Simulation summary

When AlRuBi₂O₆ (R3̄) is calculated with r²SCAN, the electronic density of states near the Fermi level (within about 0.2 eV) is 0.414 states/eV per atom, the degree of spin polarisation around EF is -99.93 % and the maximum site-projected spin moment is 0.750 μ_B. We ran HSE on Ba2HfSTe2Se (Immm) and found that its computed bandgap is 0.84 eV.